{"formula": "rhombohedral GeSb2Te4(0001)/hexagonal CdSe(10-10) interface", "xc": "r2SCAN+rVV10 with HSE06 band edges", "remark": "this method missed its lab check", "CBO (GeSb2Te4 relative to CdSe) [eV]": -0.35}
{"formula": "ordered Hf0.875Zr0.125O2", "sg": "P1, #1", "case": "Nb_Hf defect, site 1a: 0.02 0.02 0.5", "xc": "r2SCAN with HSE06 band edges", "(+/0) level relative to the valence band maximum [eV]": 3.98, "(+/0) level's depth below the conduction band minimum [eV]": 1.93, "(0/-) level's depth below the conduction band minimum [eV]": 1.52}
{"formula": "TiHfBa2O6", "sg": "P4mm, #99", "case": "Al_Hf defect, optimal growth conditions for forming the defect", "xc": "r2SCAN with HSE06 band edges", "energy of defect formation with the Fermi level at the gap centre [eV]": 0.46}
{"formula": "PtTeSe4", "sg": "C2/m, #12", "case": "Pt_i defect, optimal growth conditions for forming the defect", "xc": "r2SCAN+rVV10 with HSE06 band edges", "remark": "further charges may be stable", "energy of defect formation with the Fermi level at the gap centre [eV]": 1.68}
{"formula": "IrLiCs3O4", "sg": "C2/c, #15", "xc": "r2SCAN meta-GGA", "Ir quadrupolar coupling constant C_Q (absolute value) [MHz]": 1017, "highest pure quadrupole resonance frequency of iridium [MHz]": 510}
{"formula": "rock-salt BaS", "sg": "Fm-3m", "case": "N on S's site", "xc": "r2SCAN+rVV10 with HSE06 band edges", "remark": "further charges may be stable", "(3+/2+) level relative to the valence band maximum [eV]": 0.63, "(3+/2+) level's depth below the conduction band minimum [eV]": 2.49}
{"formula": "AlFeY2C", "sg": "P4/mmm, #123", "xc": "r2SCAN + SOC", "anisotropy constant K [MJ/m³]": 0.22, "magnetocrystalline anisotropy energy [meV per magnetic atom]": 0.13}
{"formula": "RhScSr2O6", "sg": "Fm-3m, #225", "xc": "r2SCAN meta-GGA", "magnon stiffness constant D [meV Å²]": 238, "A_ex [pJ/m]": 1.5}
{"formula": "orthorhombic BaSiN2(010)/cubic Cu3NbS4(110) stack", "xc": "r2SCAN+rVV10", "work of interfacial separation [J/m²]": 0.79, "interface dipole [eV]": -4.24}
{"formula": "PtZr4Si", "sg": "P4/mcc, #124", "xc": "r2SCAN meta-GGA", "PDOS(E_F) of zirconium 4d orbitals per eV per atom of Zr": 0.76, "PDOS(E_F) of platinum 5d orbitals per eV per atom of Pt": 0.13, "PDOS(E_F) of silicon 3p orbitals per eV per atom of Si": 0.12}
{"formula": "Ti4La3BaO12", "sg": "P1, #1", "xc": "r2SCAN+U shifted to the HSE06 gap", "index of refraction at 589 nm along a principal axis tilted 44° from a": 1.54, "RI at 589 nm (vibration direction 44° from b)": 2.32}
{"formula": "IrCoY", "sg": "Imma, #74", "xc": "r2SCAN meta-GGA", "iridium electric field gradient (V_zz) [×10²¹ V/m²]": -28.7, "Ir-site field-gradient asymmetry parameter": 0.32, "Ir quadrupolar coupling constant C_Q (absolute value) [MHz]": 566, "highest pure quadrupole resonance frequency of iridium [MHz]": 288}
{"formula": "Zn3IrSr2", "sg": "Fmmm, #69", "xc": "r2SCAN meta-GGA", "iridium electric field gradient (V_zz) [×10²¹ V/m²]": 15.6, "Ir-site field-gradient asymmetry parameter": 0.36, "Ir quadrupolar coupling constant C_Q (absolute value) [MHz]": 307, "highest pure quadrupole resonance frequency of iridium [MHz]": 157}
{"formula": "AlBa3F9", "sg": "Pnma, #62", "case": "Y_Ba defect, Wyckoff position 4c at (0.17, 0.25, 0.54)", "xc": "r2SCAN with HSE06 band edges", "remark": "further charges may be stable", "number of singly occupied orbitals in the -3 charge state": 2}
{"formula": "iridium monoboride", "sg": "P6_3/mmc, #194", "xc": "r2SCAN meta-GGA", "iridium electric field gradient (V_zz) [×10²¹ V/m²]": -17.0, "Ir-site field-gradient asymmetry parameter": 0.00, "Ir quadrupolar coupling constant C_Q (absolute value) [MHz]": 336, "highest pure quadrupole resonance frequency of iridium [MHz]": 168}
{"formula": "Sr4Cu", "sg": "I4/m", "xc": "r2SCAN meta-GGA", "plasma energy [eV]": 2.80, "square root of the mean-square Fermi velocity [×10⁵ m/s]": 3.90, "spin polarization of the current [%]": -5}